[DFT (PBE)] Sc3TaO7 (space group C2221) (remark: doubtful): m_h* (harmonic average over directions) = 1.994 m_e
[DFT-LDA] titanium arsenide (TiAs) (space group P6_3/mmc), -0.5% uniaxial strain along [1-100]: mean atomic volume = 16.3 Å^3/atom
[vdW-DF-cx] MgZnO2 (space group P4/mmm): mean atomic volume = 9.8 Å^3/atom
[PBEsol+D3(BJ)] In7P4As3 (space group Cm), +2.4% biaxial strain in the (001) plane, other dimensions held (remark: doubtful: the gap is so narrow that the bands may be crossed or inverted): calculated minimum direct energy gap = 0.071 eV